Compound; Symmetry; System; Theory; Remark; Result
Co(iPr-amd)2 adsorbed on Si-terminated CoSi2(111) precovered with 6.1 Co per nm²; -; 1.49 nm² cell, iPr-amd: N,N'-diisopropylacetamidinate; optB88-vdW//rev-vdW-DF2; "the same calculation in rev-vdW-DF2 missed its lab check on clean surfaces; the program warned about an electronic state; it binds differently on the clean surface"; adsorption energy difference from the bare surface (positive if weaker) -1.21 eV
shorted capacitor of tetragonal (P4mm) BaTiO3 (001) between Ru(0001) electrodes; -; 11 cation planes thick, ending in BaO, hcp Ru strained to fit the film, single domain, planes counted from the interface that the polarization points away from; r²SCAN+rVV10; "not checked against measurements; an interface reacted"; "mean QTAIM charge of the cations in cation plane 7 1.56 e; mean QTAIM charge of the cations in cation plane 8 2.28 e; mean QTAIM charge of the cations in cation plane 9 1.57 e; mean QTAIM charge of the cations in cation plane 10 2.26 e; mean QTAIM charge of the cations in cation plane 11 1.53 e"
ordered GeSe0.75S0.25; P-1; interstitial tungsten atom (W_i), alloy with ordered site occupancies; r²SCAN+rVV10 with HSE06 band edges; "a lower state may be missing; a charge may not be stable; unreliable, as a larger cell changes the relaxation energy greatly"; "lattice relaxation energy for electron capture by the +1 charge state 0.20 eV; average phonon energy for electron capture in charge state +1 28 meV"
ZnO; -; arsenic atom occupying an oxygen lattice site (As_O), overall spin moment 1 μB when the defect charge is +2, 2 μB when it is +1, metastable arrangement when it is +2; HISS + one-dimensional multiphonon theory with HSE06 coupling; "one charge is never the lowest (negative U); a lower electronic state was found; such values missed their lab check badly, and real capture can be far faster"; direct nonradiative multiphonon hole capture cross section at room temperature, initial charge state +1 6.2e-18 cm²